Computed values

Crystal, Case, Functional, Remark, "Adsorption energy of the intact molecule, negative when bound [eV]"
"methylated amorphous SiO2 (a model of SiOCH), with 2.8 Si-CH3 and 1.4 OH per nm²", "HfCl4 adsorbed on a full inhibitor layer of (dimethylamino)trimethylsilane (bound by SiMe3(NMe2) + H* → SiC3H9* + C2H7N; 0.7 per nm²), 1.45 nm² cell", ωB97M-V//r2SCAN+rVV10, not checked against measurements; one patch of a glass that a learned potential made; the slab may have a lower form, -0.50